r2SCAN+D3(BJ)-ATM predicts that the (110) facet of tetragonal Ti4Ru5Sn (#123) (8.7 Å film) has a DOS near EF (about ±0.2 eV) of 0.598 states/eV per atom.
SOGGA gives rhombohedral Ba2NiCu (#160) a DOS near EF (about ±0.2 eV) of 1.010 states/eV per atom and a Fermi-surface average of vF of 2.670 10⁵ m/s.
GGA-PBEsol gives tetragonal ordered SnAs0.8P0.2 (#139) (remark: doubtful) a DOS near EF (about ±0.2 eV) of 0.402 states/eV per atom.
HSE06 gives the (110) facet of tetragonal Y4ScAg5 (#123) (7.4 Å film) a DOS near EF (about ±0.2 eV) of 0.710 states/eV per atom.
GGA-PBEsol predicts that the (11-20) surface of TaRuGe (P-6m2) (8.5 Å film) has a DOS near EF (about ±0.2 eV) of 0.957 states/eV per atom.
rev-vdW-DF2 gives a (100) thin film of ordered W0.5Mo0.5 (about 8 Å thick) a DOS near EF (about ±0.2 eV) of 1.089 states/eV per atom.
HSE06 predicts that the (110) facet of tetragonal ordered Hf1.5Zr0.5Rh (#123) (6.9 Å film) has a DOS near EF (about ±0.2 eV) of 0.627 states/eV per atom.
MS-PBEl predicts that a (101) thin film of YNi2Cu4 (about 8 Å thick (on the ordered crystal's own axes), with Ag for the outermost Cu) has a DOS near EF (about ±0.2 eV) of 0.582 states/eV per atom.